Simulation summary

Within r2SCAN-L, Au2 Cu2 Sn1 (I4mm, no. 107) is found to have a calculated electronic band gap of 0.0 eV.
Within TM, Ag2 Al3 (I4/mmm, no. 139) is found to have an electronic density of states near the Fermi level (within about 0.2 eV) of 0.255 states/eV per atom.
B1 Ti1 W1 (Cmcm, no. 63) was studied in DFT-PBEsol, where its transverse wave speed cT in a polycrystalline solid equals 3.490 km/s and its elastic Debye temperature θD equals 504.7 K.
ordered Ba1.5Sr0.5Pd2Ag (C2, no. 5) was studied in GAM, where its volume equals 30 A^3/atom.